{"compound": "Mo₃S₃Se₅W", "space_group": "P3m1, #156", "method": "PBE+D3(BJ)", "electron effective mass [m₀]": 0.64}
{"compound": "MoO₃", "space_group": "Ama2, #40", "method": "DFT (PBE)", "remark": "doubtful", "electron effective mass [m₀]": 0.89}
{"compound": "MoCrO6", "space_group": "Amm2", "method": "optB88-vdW", "electron effective mass [m₀]": 0.85}
{"compound": "FK₃Te", "space_group": "Pm3̄m, #221", "system": "(001) biaxial strain, ε = -1.2%", "method": "DFT (PBE)", "electron effective mass [m₀]": 0.28}
{"compound": "GaAl4P5", "space_group": "R3m", "method": "DFT (PBEsol)", "electron effective mass [m₀]": 0.33}
{"compound": "Al2BN3", "space_group": "P3m1", "system": "at 2 GPa", "method": "r2SCAN meta-GGA", "remark": "doubtful", "electron effective mass [m₀]": 0.65}
{"compound": "AlB₂N₄Sc", "space_group": "P1, #1", "system": "P1-ordered, unlike-pair fraction 67%", "method": "DFT-LDA", "electron effective mass [m₀]": 0.96}
{"compound": "ordered In₀.₅Al₀.₅N", "space_group": "Cm, #8", "method": "DFT-LDA", "electron effective mass [m₀]": 0.18}
{"compound": "SiO2", "space_group": "Fddd", "system": "+0.5% uniaxial strain along [100]", "method": "DFT (PBEsol)", "electron effective mass [m₀]": 0.52, "experimental value": "SiO2 (amorphous): electron mass = 0.5 m_e (film, tunnelling effective mass, thermally grown thin oxide, Fowler-Nordheim tunnelling)"}
{"compound": "Br₂FLi", "space_group": "P4/mmm, #123", "method": "revTPSS", "electron effective mass [m₀]": 0.38}
{"compound": "ordered W₀.₂₅Mo₀.₇₅S₂", "space_group": "Pmm2, #25", "system": "(010) biaxial strain, ε = +1.5%", "method": "r²SCAN+D3(BJ)", "electron effective mass [m₀]": 0.60}
{"compound": "ordered CdSe₀.₂₅Te₀.₇₅", "space_group": "P3m1, #156", "system": "(0001) biaxial strain, ε = -2%", "method": "PW91", "remark": "doubtful: the gap is so narrow that the bands may be inverted", "electron effective mass [m₀]": 0.05}